Computed values

r2SCAN ΔSCF gives an O atom (neighbours Zn at 1.77 Å (which has 2 O), Zn at 1.91 Å (4 O), Zn at 1.92 Å (4 O); 3.07 Å from the defect) at an O vacancy (charge +2; the missing O was bonded to 1 Ga and 2 Zn; nearest metals Ga at 1.8 Å, Zn at 2.1 Å, Zn at 2.5 Å, Zn at 3.2 Å and Zn at 3.6 Å) in amorphous oxide of Ga and Zn in the atomic ratio 1:5 (remark: not checked against measurements; a learned potential made the glass; without the cell's charged background, about 0.2 eV higher per unit of positive charge) an oxygen 1s core-level binding energy minus its mean value in the film without defects of -0.20 eV.
HSE06 ΔSCF gives an O atom (bonded to 1 H at 0.97 Å and 2 Si at 1.74 to 1.87 Å; bonded to the added H; 1.0 Å into the amorphous SiO2 from the interface) at interstitial H (charge +1; 1.2 Å into the amorphous SiO2 from the interface) in a stack of SiO2 on strained Si0.75Ge0.25(110) lattice-matched in plane to Si (remark: atoms' shifts narrowly missed their lab check; one small model of the interface) a change in the same atom's O 1s binding energy on introducing the defect of 3.41 eV.
r2SCAN ΔSCF on HSE06 geometries predicts that an O atom (bonded to 2 Si at 1.61 to 1.62 Å with an angle of 124°; 3.4 Å from the defect's centre; 5.8 Å into the amorphous SiO2 from the interface) at an O vacancy (charge 0; 2.5 Å into the amorphous SiO2 from the interface) in a stack of SiO2 on (111)-oriented Si (remark: atoms' shifts narrowly missed their lab check; one small model of the interface) has a change in the same atom's O 1s binding energy on introducing the defect of 0.05 eV.
HSE06 ΔSCF on r2SCAN geometries predicts that an O atom (of a hydroxyl; neighbours Zn at 1.88 Å (which has 4 O), Zn at 1.90 Å (3 O); H at 0.973 Å; 0.97 Å from the defect) at interstitial H (charge -1; as a hydroxyl; nearest metals Zn at 2.4 Å, Zn at 2.4 Å, Ga at 2.5 Å, Zn at 2.9 Å and Zn at 3.1 Å) in amorphous Ga-Zn oxide (Ga:Zn = 1:2) (remark: a learned potential made the glass; metals trap two of the electrons, and in HSE06 such forms are almost never as stable as charge +1; includes a lasting rearrangement of the glass; without the cell's charged background, about 0.2 eV higher per unit of positive charge) has an oxygen 1s core-level binding energy minus its mean value in the film without defects of 0.64 eV.
LAK ΔSCF on r2SCAN geometries predicts that a hydroxyl's O at interstitial H (charge +1) in amorphous In-Ga-Zn-O (In:Ga:Zn = 1:2:1) (remark: a learned potential made the glass; without the cell's charged background, about 0.2 eV higher per unit of positive charge; some sites include a lasting rearrangement of the glass) has an O 1s BE shift vs. the defect-free film's O mean (average of 32 sites) of 1.61 eV, a XPS binding-energy shift of O 1s from the oxygen average in the defect-free film (lowest value among 32 sites) of 0.92 eV, an O 1s core-level binding energy shift relative to the O average in the defect-free film (maximum over 32 sites) of 2.46 eV, an O 1s core-level shift (CLS) averaged over the 8 sites with 2 Ga as bonded neighbours and referenced to the mean O binding energy in the defect-free film of 1.91 eV, an average O 1s binding energy of the 5 sites bonded to 1 Ga and 1 Zn minus the average for O in the defect-free film of 1.57 eV and an average O 1s binding energy of the 3 sites bonded to 2 In and 1 Zn minus the average for O in the defect-free film of 1.47 eV.
r2SCAN ΔSCF on r2SCAN+rVV10 geometries gives an O atom (bonded to C, and to La of the surface; accepting an H bond from O) of intact adsorbed hexafluoroacetylacetone (enol) on bare hexagonal La2O3(0001) surface (coverage 0.83 per nm²) (remark: not checked against measurements; a little less sure, as it converged slowly) an O 1s XPS binding-energy shift relative to O bonded to C in gaseous 1,1,1,5,5,5-hexafluoro-2,4-pentanedione of -2.98 eV and a ΔBE_fs(O 1s) relative to O bonded to C in gas-phase Hhfac of -1.20 eV.
r2SCAN ΔSCF gives an O atom (of a hydroxyl; neighbours In at 2.28 Å (which has 7 O), In at 2.35 Å (6 O), In at 2.58 Å (4 O); H at 0.967 Å; 0.97 Å from the defect) at interstitial H (charge -1; as a hydroxyl; nearest metals In at 2.6 Å, In at 2.7 Å, In at 2.7 Å, In at 2.9 Å and In at 2.9 Å) in amorphous form of In2O3 (remark: a learned potential made the glass; metals trap two of the electrons, and in HSE06 such forms are almost never as stable as charge +1; includes a lasting rearrangement of the glass; without the cell's charged background, about 0.2 eV higher per unit of positive charge) an oxygen 1s core-level binding energy minus its mean value in the film without defects of 0.79 eV.
r2SCAN ΔSCF predicts that an O atom (neighbours Zn at 1.92 Å (which has 4 O), Zn at 2.00 Å (4 O), In at 2.09 Å (5 O), Zn at 2.50 Å (4 O); 3.13 Å from the defect) at interstitial H (charge -1; as H on metal; nearest metals Zn at 1.6 Å, Ga at 2.9 Å, In at 3.0 Å, Zn at 3.0 Å and In at 3.5 Å) in amorphous In-Ga-Zn-O (In:Ga:Zn = 2:1:2) (remark: not checked against measurements; a learned potential made the glass; usually not the lowest form at this charge; without the cell's charged background, about 0.2 eV higher per unit of positive charge) has an oxygen 1s core-level binding energy minus its mean value in the film without defects of -0.26 eV.
r2SCAN ΔSCF on HSE06 geometries predicts that an O atom (bonded to 4 Al at 1.86 to 2.18 Å; 4.3 Å from the defect's centre; 3.1 Å into the amorphous Al2O3 from the interface at the Si face (0001) of 4H-SiC) at an O vacancy (charge 0; 5.3 Å into the amorphous Al2O3 from the interface at the C face (000-1) of 4H-SiC) in a stack of Al2O3/4H-SiC(0001) interface (remark: atoms' shifts narrowly missed their lab check; one small model of the interface) has a change in the same atom's O 1s binding energy on introducing the defect of 0.96 eV.
HSE06 ΔSCF gives an O atom (bonded to 2 Si at 1.63 to 1.64 Å with an angle of 126°; 2.7 Å from the defect's centre; 1.1 Å into the amorphous SiO2 from the interface) at an O vacancy with added N (charge -1; 1.7 Å into the amorphous SiO2 from the interface) in a stack of amorphous SiO2 on amorphous InGaZnO4 (model 2) (remark: atoms' shifts narrowly missed their lab check; one small model of the interface; includes this model's interface dipole) an O 1s XPS peak shift toward higher binding energy from the average position inside the amorphous InGaZnO4 before the defect is introduced of 0.77 eV.
r2SCAN ΔSCF on r2SCAN+rVV10 geometries gives an O atom (in C11H10Co2O5; bonded to C; O-C 1.14 Å) of the adsorbed product of the step CCTBA → CO* + C11H10Co2O5* (CCTBA dissociates at its Co-C bond) on Cu(111) (clean surface) (coverage 1.14 per nm²) (remark: not checked against measurements; the product may have lower forms; a charge-transfer final state, so the main line may lie higher) a ΔEB(O 1s) + Φ(adsorbate-free surface), relative to gaseous Co2(CO)6(HC≡CtBu), O bonded to C of -1.57 eV and a final-state (screening) part of the O 1s shift (relative to O bonded to C in gaseous CCTBA, after adding the adsorbate-free surface's work function) of -1.95 eV.
PBEsol ΔSCF on HSE06 geometries predicts that an added O atom (bonded to 3 Ga at 1.90 to 1.92 Å; 1.2 Å into the GaN from the interface at the N face (000-1) of GaN) at an N dangling bond (backed by three Ga) with O in place of the N (charge 0; 1.2 Å into the GaN from the interface at the N face (000-1) of GaN) in a stack of Al2SiO5 layer on the (0001) surface of GaN (remark: atoms' shifts narrowly missed their lab check; one small model of the interface; includes this model's interface dipole) has an O 1s XPS peak shift toward higher binding energy from the average position inside the amorphous Al2SiO5 before the defect is introduced of -0.45 eV, an initial-state O 1s CLS vs. the mean line of the defect-free a-Al2SiO5 interior of 0.83 eV and a final-state term in ΔEB(O 1s), taking the interior mean of the defect-free amorphous Al2SiO5 as zero of -1.28 eV.
HSE06 ΔSCF on HSE06+D3(BJ) geometries gives an O atom (bonded to 1 H at 0.97 Å and 2 Hf at 2.11 to 2.16 Å; bonded to the added H; 0.8 Å into the amorphous HfO2 from the interface) at a Se vacancy with added 2 H (charge +2; 1.3 Å into the monolayer WSe2 from the interface) in a stack of a-HfO2/1L-WSe2 heterostructure (remark: atoms' shifts narrowly missed their lab check; one small model of the interface) a change in the same atom's O 1s binding energy on introducing the defect of 2.58 eV.
HSE06 ΔSCF predicts that an O atom (bonded to 3 Hf at 2.04 to 2.18 Å; 2.2 Å from the defect's centre; 2.9 Å into the amorphous HfO2 from the SiO2/HfO2 interface nearest the channel's upper face) at an O vacancy (charge +2; 1.1 Å into the amorphous HfO2 from the SiO2/HfO2 interface nearest the channel's upper face) in a stack of HfO2 on SiO2/Si(001) (remark: atoms' shifts narrowly missed their lab check; one small model of the interface; includes a wider rearrangement of the stack; a final state kept from drawing electrons into an empty level) has a change in the same atom's O 1s binding energy on introducing the defect of 0.82 eV.
HSE06 ΔSCF gives an O atom (bonded to 2 Si at 1.62 to 1.64 Å with an angle of 128°; 4.0 Å from the defect's centre; 1.4 Å into the amorphous SiO2 from the interface at the N face (000-1) of GaN) at an O vacancy (charge +2; 1.3 Å into the amorphous SiO2 from the interface at the N face (000-1) of GaN) in a stack of SiO2/GaN system (polar GaN orientations) (remark: atoms' shifts narrowly missed their lab check; one small model of the interface; includes a wider rearrangement of the stack) an O 1s XPS peak shift toward higher binding energy from the average position inside the amorphous SiO2 before the defect is introduced of 0.84 eV.
r2SCAN ΔSCF on r2SCAN+rVV10 geometries gives an O atom (bonded to O, and to Si of the surface; O-O 1.51 Å, O-surface Si 1.76 Å) of intact adsorbed O2 on Si0.5Ge0.5(100)(2×1) surface with one chlorine atom bonded to each end of every dimer (coverage 0.82 per nm²) (remark: not checked against measurements; one random arrangement of the alloy; at best metastable, as a reacted form is lower; a bond of the surface opens; less sure, as electrons probably drifted into a level that the hole pulls down) a XPS chemical shift of O 1s vs. O bonded to 2 H in H2O(g) of -2.98 eV and a screening term in ΔEB(O 1s) relative to O bound to 2 H in H2O(g) of -5.47 eV.
r2SCAN ΔSCF on HSE06 geometries predicts that an O atom (bonded to 1 O at 1.47 Å and 2 Hf at 2.16 to 2.20 Å; bonded to the added O; 0.1 Å into the amorphous HfO2 from the interface) at interstitial O (charge 0; 0.4 Å into the amorphous In3GaZn2O8 from the interface) in a stack of a-HfO2 on a-In3GaZn2O8 (remark: atoms' shifts narrowly missed their lab check; one small model of the interface) has a change in the same atom's O 1s binding energy on introducing the defect of 2.28 eV.
LAK ΔSCF on r2SCAN geometries predicts that an O atom (bonded to 1 Ti at 1.92 Å and 2 Zr at 2.00 to 2.06 Å; 2.5 Å from the defect's centre; 1.9 Å into the orthorhombic Hf0.5Zr0.5O2 from the electrode's outer plane that the polarization points away from) at interstitial N (1.4 Å outside the electrode's outer plane that the polarization points away from) in a stack of TiN(111)/Hf0.5Zr0.5O2 (orthorhombic)/TiN(111) + 5.6 O/nm² (remark: atoms' shifts narrowly missed their lab check; one small model of the interface; the oxide has a head-to-head domain wall; includes a wider rearrangement of the stack; atoms move off their sites) has a change in the same atom's O 1s binding energy on introducing the defect of -1.40 eV.
PBEsol ΔSCF on HSE06 geometries gives an O atom (bonded to 2 Hf at 2.08 to 2.17 Å and 1 Zr at 2.12 Å; 2.7 Å from the defect's centre; 1.9 Å into the orthorhombic Hf0.5Zr0.5O2 from the interface) at an O vacancy with added 2 F (charge 0; at the interface) in a stack of o-Hf0.5Zr0.5O2(100) on a-SiO2 (remark: atoms' shifts narrowly missed their lab check; one small model of the interface; the alloy is an ordered stand-in) an O 1s core-level shift vs. the average line in pristine orthorhombic Hf0.5Zr0.5O2 of -0.02 eV, an initial-state (ground-state) contribution to the O 1s CLS vs. the mean line in pristine orthorhombic Hf0.5Zr0.5O2 of -0.08 eV and a final-state (screening) component of the O 1s binding-energy shift with respect to the mean peak position inside the orthorhombic Hf0.5Zr0.5O2 without the defect of 0.06 eV.
r2SCAN ΔSCF predicts that the lithium-lithium pair (Li_Ga–Li_Ga) in beta-gallia (space group C2/m, #12) (charge 0, on the Ga site with 4 O at 1.84 to 1.87 Å, atom: O with 1 O at 1.50 Å, 2 Ga at 1.96 to 2.14 Å and 1 Li at 2.05 Å, 2.1 Å from the defect) (remark: such values missed their lab check; less sure, as charge may have moved towards the hole) has an O 1s BE shift referenced to the same crystallographic site in the pristine host of 2.22 eV, an O 1s core-level binding energy shift relative to the average over O sites in the perfect crystal of 2.34 eV and a screening contribution to the O 1s binding-energy shift with respect to the corresponding site in the pristine crystal of -0.33 eV.
HSE06 ΔSCF on r2SCAN geometries gives an O atom (of a hydroxyl; neighbours Zn at 1.94 Å (which has 4 O), Zn at 2.14 Å (5 O), In at 2.45 Å (4 O); H at 0.977 Å; 0.98 Å from the defect) at interstitial H (charge -1; as a hydroxyl; nearest metals Zn at 2.4 Å, Zn at 2.9 Å, In at 2.9 Å, Zn at 2.9 Å and In at 3.0 Å) in amorphous In-Zn oxide (In:Zn = 1:3) (remark: a learned potential made the glass; it may ionize in a larger cell; metals trap two of the electrons, and in HSE06 such forms are almost never as stable as charge +1; includes a lasting rearrangement of the glass; without the cell's charged background, about 0.2 eV higher per unit of positive charge) an oxygen 1s core-level binding energy minus its mean value in the film without defects of 1.19 eV.
PBEsol ΔSCF on HSE06 geometries predicts that an O atom (bonded to 1 Ga at 1.80 Å, 1 In at 2.07 Å and 1 Zn at 2.16 Å; 4.2 Å from the defect's centre; 5.0 Å into the amorphous InGaZnO4 from the interface) at C on O's site with added H (charge +7; 2.8 Å into the amorphous InGaZnO4 from the interface) in a stack of a-Al2O3 on a-InGaZnO4 (remark: atoms' shifts narrowly missed their lab check; one small model of the interface; includes a wider rearrangement of the stack; an unsure alignment; atoms move off their sites) has a change in the same atom's O 1s binding energy on introducing the defect of 0.93 eV, an initial-state O 1s binding energy shift relative to the same atom in the defect-free structure of 0.99 eV and a final-state (screening) contribution to the O 1s binding energy shift relative to the same atom in the defect-free structure of -0.06 eV.
LAK ΔSCF on r2SCAN geometries gives an O atom (neighbours Ga at 1.85 Å (which has 5 O), In at 2.17 Å (6 O), In at 2.23 Å (7 O), Zn at 2.46 Å (5 O); 2.44 Å from the defect) at interstitial H (charge -1; as H on metal; nearest metals Zn at 1.6 Å, In at 1.9 Å, Ga at 2.8 Å, In at 2.9 Å and Ga at 3.0 Å) in amorphous In-Ga-Zn-O (In:Ga:Zn = 4:1:1) (remark: not checked against measurements; a learned potential made the glass; usually not the lowest form at this charge; includes a lasting rearrangement of the glass; without the cell's charged background, about 0.2 eV higher per unit of positive charge) an oxygen 1s core-level binding energy minus its mean value in the film without defects of -0.93 eV.
PBEsol ΔSCF on HSE06 geometries gives an O atom (bonded to 4 Hf at 2.14 to 2.27 Å; 2.4 Å from the defect's centre; 5.1 Å into the monoclinic HfO2 from the interface) at an O vacancy (charge 0; 5.9 Å into the monoclinic HfO2 from the interface) in a stack of monoclinic HfO2(001) on amorphous SiO2 (remark: atoms' shifts narrowly missed their lab check; one small model of the interface) an EB(O 1s) − mean EB(O 1s, interior of defect-free monoclinic HfO2) of 0.37 eV, an initial-state binding-energy shift ΔE_init of O 1s w.r.t. the interior average of pristine monoclinic-phase HfO2 of 0.45 eV and a final-state (screening) contribution to the O 1s binding-energy shift with respect to the mean peak position inside the monoclinic HfO2 without the defect of -0.08 eV.